First-principles data

gas-phase reaction Bi(nPr)Cl2 → BiCl2 + nPr / ωB97M(2)//PBE0-D3(BJ) (remark: not checked against measurements) / DH_298 (bond dissociation enthalpy): 209.9 kJ/mol
gas-phase reaction Ru(PhEt)(C4H6) → Ru(C4H6) + PhEt, C4H6: butadiene, PhEt: ethylbenzene / CCSD(T)//PBE0-D3(BJ) (remark: not checked against measurements) / DH_298 (bond dissociation enthalpy): 337.1 kJ/mol
gas-phase reaction CH2Br2 → CH2Br + Br / PBE0-D3(BJ) / DH_298 (bond dissociation enthalpy): 266.3 kJ/mol / ΔS of reaction at T = 298 K and p = 1 bar: 142 J/(mol K)
gas-phase reaction SbCl3(NH3) → SbCl3 + NH3 / ωB97M-V//PBE0-D3(BJ) (remark: not checked against measurements) / DH_298 (bond dissociation enthalpy): 40.2 kJ/mol / Gibbs free energy of reaction at 298 K and 1 bar: 4 kJ/mol / Gibbs free energy of reaction at 500 K and 1 bar: -22 kJ/mol / Gibbs free energy of reaction at 700 K and 1 bar: -47 kJ/mol
gas-phase reaction SiMe2(OH)2 → SiMe2(OH) + OH / r2SCAN-D4//PBE0-D3(BJ) (remark: not checked against measurements) / DH_298 (bond dissociation enthalpy): 537.0 kJ/mol
gas-phase reaction Co(CO)2(NO)(NCMe) → Co(CO)2(NO) + MeCN, NCMe: acetonitrile / r2SCAN-D4//PBE0-D3(BJ) (remark: this method missed its lab check; the program warned about an electronic state) / DH_298 (bond dissociation enthalpy): 117.0 kJ/mol
gas-phase reaction FeI2 → FeI + I / ωB97M(2)//PBE0-D3(BJ) (remark: a ground state's spin is unsure) / DH_298 (bond dissociation enthalpy): 319.7 kJ/mol
gas-phase reaction SnCl3(dmae) → SnCl3 + dmae, dmae: 2-dimethylaminoethoxo / r2SCAN-D4//PBE0-D3(BJ) (remark: not checked against measurements) / DH_298 (bond dissociation enthalpy): 318.1 kJ/mol
the gas-phase reaction Si(CH2Ph)(NMe2)3 → Si(NMe2)3 + CH2Ph / ωB97M(2)//PBE0-D3(BJ) / DH_298 (bond dissociation enthalpy): 345.5 kJ/mol
gas-phase reaction SbCl2(SMe) → SbCl2 + SMe / CCSD(T)//PBE0-D3(BJ) (remark: not checked against measurements) / DH_298 (bond dissociation enthalpy): 244.0 kJ/mol
gas-phase reaction ZnH(NH2) → ZnH + NH2 / ωB97M-V//PBE0-D3(BJ) (remark: not checked against measurements) / DH_298 (bond dissociation enthalpy): 358.1 kJ/mol / Gibbs free energy of reaction at 298 K and 1 bar: 317 kJ/mol / Gibbs free energy of reaction at 500 K and 1 bar: 289 kJ/mol / Gibbs free energy of reaction at 700 K and 1 bar: 261 kJ/mol
gas-phase reaction Ti(NMe2)4(PMe3) → Ti(NMe2)4 + PMe3 / PBE0-D3(BJ) (remark: not checked against measurements) / DH_298 (bond dissociation enthalpy): 24.1 kJ/mol / ΔS of reaction at T = 298 K and p = 1 bar: 180 J/(mol K)